First-principles data

## As₄Ga₈N₃Sb [No. 156]
TM results
density of states within about 0.4 eV of the Fermi level: 0.116 states/eV per atom